Computed values

TaMoRuCo4Rh (Amm2) (+1.5% uniaxial strain along [100]) was studied in HSE06, where its density of states within about 0.2 eV of the Fermi level equals 0.459 states/eV per atom, its energy relative to the unstrained cell equals 3.962 meV/atom and its uniaxial stress, positive in tension equals 6.980 GPa.